DFT results

Within DFT (PBEsol), B$_2$Ga$_3$NSb$_4$ in R3m, rhombohedral is found to have an atomic volume of 20.4 Å³ per atom.
Within r²SCAN+SOC, LaRu2SiAs in I4mm is found to have an atomic volume of 18.2 Å³ per atom.